Calculated properties

B2GP-PLYP-D3(BJ)//ωB97X-D3(BJ) predicts that the gas-phase dissociative ionization e⁻ + Zn(dmae)2 → Zn(dmae) + dmae⁺ (rearranged) + 2 e⁻ (dmae: 2-dimethylaminoethoxo) (remark: not checked against measurements) has a thermochemical threshold E<sub>th</sub>(0 K) of 9.10 eV.
r2SCAN-D4//ωB97X-D3(BJ) predicts that the gas-phase dissociative electron attachment e⁻ + SiMe3(dmae) → SiMe3⁻ + dmae (dmae: 2-dimethylaminoethoxo) (remark: not checked against measurements) has a thermochemical threshold E<sub>th</sub>(0 K) of 3.81 eV.
r2SCAN-D4//ωB97X-D3(BJ) gives the gas-phase ion-pair formation e⁻ + InCl2(NiPr2) → InCl2⁻ + NiPr2⁺ (rearranged) + e⁻ (remark: not checked against measurements) a thermochemical threshold E<sub>th</sub>(0 K) of 4.20 eV.
CCSD(T)//ωB97X-D3(BJ) predicts that the gas-phase dissociative electron attachment e⁻ + SiMe2(CF3) → SiMe(CF3) + CH3⁻ (remark: not checked against measurements) has a thermochemical threshold E<sub>th</sub>(0 K) of 2.61 eV.
PBE0-D3(BJ)//ωB97X-D3(BJ) predicts that the gas-phase dissociative ionization e⁻ + Zr(NEt2)4 → Zr(NEt2)3 + NEt2⁺ (rearranged) + 2 e⁻ (remark: not checked against measurements) has a thermochemical threshold E<sub>th</sub>(0 K) of 8.80 eV.
ωB97M-V//ωB97X-D3(BJ) gives the gas-phase dissociative electron attachment e⁻ + MnI2 → MnI⁻ + I (remark: not checked against measurements) a thermochemical threshold E<sub>th</sub>(0 K) of 1.54 eV.
r2SCAN-D4//ωB97X-D3(BJ) gives the gas-phase ion-pair formation e⁻ + HfBr(NMe2)3 → Hf(NMe2)3⁺ + Br⁻ + e⁻ (remark: not checked against measurements) a thermochemical threshold E<sub>th</sub>(0 K) of 6.94 eV.
r2SCAN-D4//ωB97X-D3(BJ) gives the gas-phase dissociative electron attachment e⁻ + i-C3F7CN → (CF3)2CCN⁻ + F (parent molecule: heptafluoroisobutyronitrile) (remark: not checked against measurements) a thermochemical threshold E<sub>th</sub>(0 K) of 0.47 eV.
ωB97M-V//ωB97X-D3(BJ) gives electron-impact cracking of BH(OH)<sub>2</sub> gas to B(OH)<sub>2</sub>⁺ + H + 2e⁻ (remark: not checked against measurements) a thermochemical threshold E<sub>th</sub>(0 K) of 11.19 eV.
CCSD(T)//ωB97X-D3(BJ) predicts that the gas-phase dissociative electron attachment e⁻ + FeOF → FeF + O⁻ (remark: not checked against measurements; some of this molecule's thresholds have a large triples correction; a ground state's spin is unsure) has a thermochemical threshold E<sub>th</sub>(0 K) of 3.22 eV.
B2GP-PLYP-D3(BJ)//ωB97X-D3(BJ) gives the gas-phase dissociative ionization e⁻ + SiH3(CH2tBu) → SiH2(CH2tBu) + H⁺ + 2 e⁻ (remark: not checked against measurements) a thermochemical threshold E<sub>th</sub>(0 K) of 17.40 eV.
r2SCAN-D4//ωB97X-D3(BJ) predicts that the gas-phase dissociative electron attachment e⁻ + AsH2Et → AsH2⁻ + C2H5 (remark: not checked against measurements) has a thermochemical threshold E<sub>th</sub>(0 K) of 1.17 eV.
B2GP-PLYP-D3(BJ)//ωB97X-D3(BJ) gives the gas-phase dissociative electron attachment e⁻ + WSF3 → WF3 + S⁻ (remark: not checked against measurements; a ground state's spin is unsure) a thermochemical threshold E<sub>th</sub>(0 K) of 3.12 eV.
r2SCAN-D4//ωB97X-D3(BJ) predicts that electron-impact cracking of AlH(NH<sub>3</sub>) gas to Al(NH<sub>3</sub>)⁺ + H + 2e⁻ (remark: not checked against measurements) has a thermochemical threshold E<sub>th</sub>(0 K) of 8.07 eV.
PBE0-D3(BJ)//ωB97X-D3(BJ) gives the gas-phase dissociative electron attachment e⁻ + ZnEt(OtBu) → Zn(OtBu)⁻ + C2H5 (remark: not checked against measurements) a thermochemical threshold E<sub>th</sub>(0 K) of 1.23 eV.
PBE0-D3(BJ)//ωB97X-D3(BJ) gives the gas-phase dissociative ionization e⁻ + InEtCl → InEt + Cl⁺ + 2 e⁻ (remark: not checked against measurements) a thermochemical threshold E<sub>th</sub>(0 K) of 15.95 eV.
PBE0-D3(BJ)//ωB97X-D3(BJ) predicts that the ionizing collision of an electron with a free GeH<sub>3</sub>(SiH<sub>3</sub>) molecule producing GeH<sub>2</sub>(SiH<sub>3</sub>) + H⁺ + 2e (remark: not checked against measurements) has a thermochemical threshold E<sub>th</sub>(0 K) of 16.98 eV.
PBE0-D3(BJ)//ωB97X-D3(BJ) gives the gas-phase dissociative ionization e⁻ + CF3OCH3 → CF3 + OCH3⁺ (rearranged) + 2 e⁻ (parent molecule: methyl trifluoromethyl ether) a thermochemical threshold E<sub>th</sub>(0 K) of 11.57 eV.
PBE0-D3(BJ)//ωB97X-D3(BJ) gives the gas-phase dissociative ionization e⁻ + AuMe2 → AuMe⁺ + CH3 + 2 e⁻ (remark: not checked against measurements) a thermochemical threshold E<sub>th</sub>(0 K) of 10.45 eV.
CCSD(T)//ωB97X-D3(BJ) predicts that the gas-phase dissociative ionization e⁻ + InMe(CF3) → InMe⁺ + CF3 + 2 e⁻ (remark: not checked against measurements) has a thermochemical threshold E<sub>th</sub>(0 K) of 8.56 eV.
ωB97M-V//ωB97X-D3(BJ) predicts that the gas-phase dissociative electron attachment e⁻ + SiH(vinyl) → Si(vinyl)⁻ + H (remark: not checked against measurements) has a thermochemical threshold E<sub>th</sub>(0 K) of 2.27 eV.
r2SCAN-D4//ωB97X-D3(BJ) gives the gas-phase dissociative ionization e⁻ + SnCl4(NCMe) → SnCl3(NCMe) + Cl⁺ + 2 e⁻ (NCMe: acetonitrile) (remark: not checked against measurements) a thermochemical threshold E<sub>th</sub>(0 K) of 16.40 eV.
B2GP-PLYP-D3(BJ)//ωB97X-D3(BJ) gives the gas-phase dissociative electron attachment e⁻ + SnCl2(NCMe) → SnCl(NCMe) + Cl⁻ (NCMe: acetonitrile) (remark: not checked against measurements) a thermochemical threshold E<sub>th</sub>(0 K) of 0.54 eV.
r2SCAN-D4//ωB97X-D3(BJ) predicts that the gas-phase dissociative ionization e⁻ + Ga(CH2SiMe3)Cl2 → Ga(CH2SiMe3)Cl + Cl⁺ + 2 e⁻ (remark: not checked against measurements) has a thermochemical threshold E<sub>th</sub>(0 K) of 17.36 eV.
ωB97M-V//ωB97X-D3(BJ) predicts that electron-impact cracking of AuCl<sub>3</sub> gas to AuCl<sub>2</sub>⁺ + Cl + 2e⁻ (remark: not checked against measurements; a ground state's spin is unsure) has a thermochemical threshold E<sub>th</sub>(0 K) of 12.13 eV.
CCSD(T)//ωB97X-D3(BJ) gives the gas-phase dissociative ionization e⁻ + GaMe2(CF3) → GaMe2 + CF3⁺ + 2 e⁻ (remark: not checked against measurements) a thermochemical threshold E<sub>th</sub>(0 K) of 12.40 eV.
ωB97M-V//ωB97X-D3(BJ) predicts that the ionizing collision of an electron with a free MoClBr<sub>2</sub> molecule producing MoClBr + Br⁺ + 2e (remark: not checked against measurements) has a thermochemical threshold E<sub>th</sub>(0 K) of 14.92 eV.
B2GP-PLYP-D3(BJ)//ωB97X-D3(BJ) predicts that the Cl-loss channel forming TiCl<sub>2</sub>(NH<sub>3</sub>)⁻ in DEA to gaseous TiCl<sub>3</sub>(NH<sub>3</sub>) (remark: not checked against measurements; a ground state's spin is unsure) has a thermochemical threshold E<sub>th</sub>(0 K) of 4.07 eV.
PBE0-D3(BJ)//ωB97X-D3(BJ) gives the gas-phase ion-pair formation e⁻ + ZnCl(OiPr) → Zn(OiPr)⁺ + Cl⁻ + e⁻ (remark: not checked against measurements) a thermochemical threshold E<sub>th</sub>(0 K) of 8.94 eV.
r2SCAN-D4//ωB97X-D3(BJ) predicts that the electron-induced dipolar dissociation of gaseous RuI<sub>4</sub> into I⁻ and RuI<sub>3</sub>⁺ (remark: not checked against measurements; a ground state's spin is unsure) has a thermochemical threshold E<sub>th</sub>(0 K) of 7.03 eV.
B2GP-PLYP-D3(BJ)//ωB97X-D3(BJ) predicts that the gas-phase dissociative ionization e⁻ + PbH4 → PbH3 + H⁺ + 2 e⁻ (remark: not checked against measurements) has a thermochemical threshold E<sub>th</sub>(0 K) of 16.33 eV.
r2SCAN-D4//ωB97X-D3(BJ) gives the gas-phase dissociative electron attachment e⁻ + GaH2(NMe2) → GaH(NMe2)⁻ + H (remark: not checked against measurements) a thermochemical threshold E<sub>th</sub>(0 K) of 2.12 eV.